layered perovskite NaLaTiO4 by r2SCAN shifted to the HSE06 gap → onset of direct absorption at 1 per μm 4.42 eV, computed onset above band gap 0.17 eV, onset of direct absorption at 10 per μm 5.48 eV, direct absorption at 589 nm 0.00 per μm, efficiency of an ideal solar cell 0.5 μm thick by direct absorption 0.0 %
ScCm(BO3)2 (R-3) by r2SCAN shifted to the HSE06 gap → onset of direct absorption at 1 per μm 6.20 eV, computed onset above band gap 0.20 eV, onset of direct absorption at 10 per μm 6.56 eV, direct absorption at 589 nm 0.00 per μm, efficiency of an ideal solar cell 0.5 μm thick by direct absorption 0.0 %
Pb8MnFe2F24 (P21/c) by r2SCAN+U shifted to the HSE06 gap → onset of direct absorption at 1 per μm 2.85 eV, computed onset above band gap 0.02 eV, onset of direct absorption at 10 per μm 4.21 eV, direct absorption at 589 nm 0.00 per μm, efficiency of an ideal solar cell 0.5 μm thick by direct absorption 2.5 %
monoclinic PbTh(AsO4)2 (C2/m, #12) by r2SCAN shifted to the HSE06 gap + spin-orbit coupling → onset of direct absorption at 1 per μm 5.16 eV, computed onset above band gap 0.01 eV, onset of direct absorption at 10 per μm 5.25 eV, direct absorption at 589 nm 0.00 per μm, efficiency of an ideal solar cell 0.5 μm thick by direct absorption 0.0 %
orthorhombic TlV2O4(IO3)3 (Ima2, #46) by r2SCAN shifted to the HSE06 gap → onset of direct absorption at 1 per μm 2.81 eV, computed onset above band gap 0.06 eV, onset of direct absorption at 10 per μm 3.12 eV, direct absorption at 589 nm 0.00 per μm, efficiency of an ideal solar cell 0.5 μm thick by direct absorption 6.8 %
triclinic C26H36Cd2N2S6 (P-1, #2) by r2SCAN+rVV10 shifted to the HSE06 gap → onset of direct absorption at 1 per μm 3.58 eV, computed onset above band gap 0.01 eV, onset of direct absorption at 10 per μm 4.01 eV, direct absorption at 589 nm 0.00 per μm, efficiency of an ideal solar cell 0.5 μm thick by direct absorption 0.9 %
rhombohedral Cs4RbH5 (R-3m, #166) by r2SCAN+rVV10 shifted to the HSE06 gap → onset of direct absorption at 1 per μm 3.29 eV, computed onset above band gap 0.01 eV, onset of direct absorption at 10 per μm 3.97 eV, direct absorption at 589 nm 0.00 per μm, efficiency of an ideal solar cell 0.5 μm thick by direct absorption 2.3 %
monoclinic C10H22N4S2 (P2_1/c, #14) by r2SCAN+rVV10 shifted to the HSE06 gap → onset of direct absorption at 1 per μm 5.98 eV, computed onset above band gap 0.06 eV, onset of direct absorption at 10 per μm 6.10 eV, direct absorption at 589 nm 0.00 per μm, efficiency of an ideal solar cell 0.5 μm thick by direct absorption 0.0 %
monoclinic BaNi3(P2O7)2 (P2_1/c, #14) by r2SCAN+U shifted to the HSE06 gap → onset of direct absorption at 1 per μm 5.63 eV, computed onset above band gap 0.25 eV, onset of direct absorption at 10 per μm 6.41 eV, direct absorption at 589 nm 0.00 per μm, efficiency of an ideal solar cell 0.5 μm thick by direct absorption 0.0 %
monoclinic KNa2Tl3Br6 (C2/m, #12) by r2SCAN+rVV10 shifted to the HSE06 gap → onset of direct absorption at 1 per μm 4.04 eV, computed onset above band gap 0.21 eV, onset of direct absorption at 10 per μm 4.66 eV, direct absorption at 589 nm 0.00 per μm, efficiency of an ideal solar cell 0.5 μm thick by direct absorption 0.0 %
orthorhombic Nd2NCl2F (Ibam, #72) by r2SCAN shifted to the HSE06 gap (remark: 4f levels left out) → onset of direct absorption at 1 per μm 4.71 eV, computed onset above band gap 1.06 eV, onset of direct absorption at 10 per μm 4.86 eV, direct absorption at 589 nm 0.00 per μm, efficiency of an ideal solar cell 0.5 μm thick by direct absorption 0.0 %
monoclinic C11H16BrN (P2_1, #4) by r2SCAN+rVV10 shifted to the HSE06 gap → onset of direct absorption at 1 per μm 5.06 eV, computed onset above band gap 0.06 eV, onset of direct absorption at 10 per μm 5.31 eV, direct absorption at 589 nm 0.00 per μm, efficiency of an ideal solar cell 0.5 μm thick by direct absorption 0.0 %
C8H8BF2LiN2O4 (P21/m) by r2SCAN+rVV10 shifted to the HSE06 gap → onset of direct absorption at 1 per μm 5.66 eV, computed onset above band gap 0.08 eV, onset of direct absorption at 10 per μm 6.72 eV, direct absorption at 589 nm 0.00 per μm, efficiency of an ideal solar cell 0.5 μm thick by direct absorption 0.0 %
monoclinic FePO4 by r2SCAN+U shifted to the HSE06 gap → onset of direct absorption at 1 per μm 4.19 eV, computed onset above band gap 0.04 eV, onset of direct absorption at 10 per μm 4.24 eV, direct absorption at 589 nm 0.00 per μm, efficiency of an ideal solar cell 0.5 μm thick by direct absorption 0.0 %
monoclinic Rb2KDyF6 (P2_1/c, #14) by r2SCAN shifted to the HSE06 gap (remark: 4f levels left out) → onset of direct absorption at 1 per μm 8.69 eV, computed onset above band gap 0.08 eV, onset of direct absorption at 10 per μm 9.54 eV, direct absorption at 589 nm 0.00 per μm, efficiency of an ideal solar cell 0.5 μm thick by direct absorption 0.0 %
monoclinic SrVI4 (C2/m, #12) by r2SCAN+U+rVV10 shifted to the HSE06 gap → onset of direct absorption at 1 per μm 3.91 eV, computed onset above band gap 0.16 eV, onset of direct absorption at 10 per μm 4.92 eV, direct absorption at 589 nm 0.00 per μm, efficiency of an ideal solar cell 0.5 μm thick by direct absorption 0.1 %